Computed values

formula & case & theory & remark & EB(C 1s) − EB(C 1s, C bonded to 3 H and Ga in gas-phase GaMe3) [eV] \\
\hline
amorphous SiO2 with a surface OH density of 4.1 nm⁻² & C atom (in a molecule with no bond to the surface; bonded to 3 H and Ga; C-Ga 1.98 Å; one of 2 alike) of intact adsorbed GaMe3, adsorbate coverage of 0.69 per nm² & HSE06 ΔSCF on r²SCAN+rVV10 geometries & not checked against measurements; one small patch, and a learned potential made the glass; the surface is metastable, as it has a lower form & -0.46 \\